First-principles data

| Formula | Case | Method | Remark | Result |
|---|---|---|---|---|
| otherwise H-terminated Si(001)-(2×1) with rebonded SB steps | reaction SiHCl(g) → SiHCl* (addition to dangling bonds; the Si atom bridges the two sites) at two neighbouring rebonded atoms at a step's foot (bare Si and bare Si), surface cell area 4.73 nm² | r2SCAN+rVV10 | not checked against measurements; its electronic state is in doubt; one of the step's bonds has already formed | adsorption energy before reaction (negative if bound) -2.28 eV |
| β-gallium(III) oxide | interstitial C (C$_\text{i}$), total magnetic moment 0 μB for q = 0 and 1 μB for q = -1, metastable configuration at q = 0 | HISS | a lower electronic state was found; such values missed their lab check | relaxation energy (charge 0, from the geometry of charge -1) 2.01 eV |